First-principles data

Within rev-vdW-DF2, substitutional Ga at the Mo site 4.1 Å below the Si-terminated Mo₃Si(110) surface is found to have a height of the gallium atom over the uppermost atoms of the pristine surface of -4.08 Å, an off-center displacement of Ga of 0.03 Å, a shortest Ga–Mo distance of 2.46 Å, a shortest Ga–Si distance of 2.72 Å, a q_Bader(Ga) of 0.11 e and a maximum relaxation distance of any host atom of 0.06 Å. Within harmonic transition-state theory on RPBE//rev-vdW-DF2, the reaction Co(acac)2* → Co(acac)* + acac* on Co(0001) (acac: acetylacetonate) (remark: it probably has a faster way to split; only an estimate, as no saddle converged; the reactant is unbound in this method, so this means little) is found to have a lg(k_fwd/s⁻¹) at 200 °C of -2.4, a lg(k_fwd/s⁻¹) at 300 °C of 0.2 and a lg(k_fwd/s⁻¹) at 400 °C of 2.0.